PBEsol gives MnFe2PtPd2 [C2/m] an average volume per atom of 13.6 Å^3/atom.
r²SCAN gives Al3Cu3SeS5 [P31m] an average volume per atom of 16.9 Å^3/atom.
PET-OMat-S (machine-learned potential) predicts that Rh4Co5Ni [P-6m2] (+2% uniaxial strain along [11-20]) has an average volume per atom of 12.5 Å^3/atom.
HSE06 predicts that GdCoGe3 [I4mm] has an average volume per atom of 17.5 Å^3/atom.